Calculated properties

Ru(0001)-p(2×2)-O (θ = 1/4, hcp sites), surface Ru atom (bonded to O and 9 Ru, and to O of the adsorbate; 1.1 Å below the adsorbate-free surface's top heavy atom; one of 2 alike) beside intact adsorbed butanal, coverage 0.99 per nm²; RPBE ΔSCF on r2SCAN+rVV10 geometries (remark: its lab check passed, but had no case like this); Ru 3d5/2 binding energy (referenced to the Fermi level, calibrated to one measured line) 280.23 eV; ruthenium 3d5/2 core-electron binding energy shift (ΔCEBE) from the same level in the substrate 0.23 eV